Calculated properties

MgHg$_{2}$O$_{3}$ (space group Cmc2$_{1}$, orthorhombic), (100) surface / r2SCAN / surface energy 0.58 J/m²
AgCuAl$_{2}$Se$_{4}$ (space group I$\bar{4}$, tetragonal), (110) surface / r2SCAN / surface energy 0.64 J/m²
cubic trivanadium silicide, (211) surface / r2SCAN / surface energy 2.49 J/m²
Sr3Bi5O12 (space group Ia-3d), (110) surface / r2SCAN (remark: perhaps lowered by a distortion) / surface energy 0.21 J/m²
ordered AgIn$_{0.5}$Al$_{0.5}$Se$_{2}$ (space group I$\bar{4}$, tetragonal), (312) surface / r2SCAN (remark: perhaps lowered by a distortion) / surface energy 0.48 J/m²
AgMg2InS4 (space group Cm), (11-2) surface / r2SCAN / surface energy 0.53 J/m²
Hf4GaN2 (space group P63/mmc), (10-13) surface / r2SCAN / surface energy 2.02 J/m²
Zr$_{6}$FeTe$_{2}$ (space group P$\bar{6}$2m, hexagonal), (21$\bar{3}$0) surface / r2SCAN / surface energy 1.29 J/m²
hexagonal perovskite Ba$_{5}$Nb$_{4}$O$_{15}$, (0001) surface / r2SCAN+rVV10 / surface energy 0.84 J/m²
perovskite YTiO$_{3}$ (space group Pnma, orthorhombic), (121) surface / r2SCAN / surface energy 1.36 J/m²
SrLaMnSbO$_{6}$ (space group Pc, monoclinic), (010) surface / r2SCAN+U / surface energy 1.24 J/m²
Ag$_{2}$MgSiS$_{4}$ (space group I$\bar{4}$2m, tetragonal), (001) surface / r2SCAN+rVV10 / surface energy 0.53 J/m²